First-principles data

| crystal | symmetry | case | functional | remark | surface energy [J/m^2] |
|---|---|---|---|---|---|
| (11-20)-oriented trigonal ordered Ga0.5Al0.5As surface | P-3m1 | 9.4 Å thin film | r2SCAN | doubtful: the cell's symmetry or starting geometry may have kept it from a lower structure | 0.51 |